At the scalar-relativistic CCSD(T) level, the lanthanum–lutetium neutral-atom pair in isolation (lowest-energy state found, with respect to the isolated atoms) (remark: not checked against measurements) shows a two-body interaction energy at 2 Å separation of 3.847 eV, a two-body interaction energy at 2.2 Å separation of 0.631 eV, a two-body interaction energy at 2.4 Å separation of -0.719 eV and a two-body interaction energy at 2.6 Å separation of -1.220 eV. At the hybrid DFT (HSE06) level, As on the Se site in zinc blende ZnSe [#216] (chemical potentials referenced to the elemental phases) (remark: not checked against measurements) shows a midgap formation energy of 1.91 eV, a lowest-formation-energy charge state at midgap of -1 e, a charge-state 0 formation energy (EF at the VB maximum) of 2.52 eV and a charge-state -1 formation energy (EF at the VB maximum) of 3.12 eV.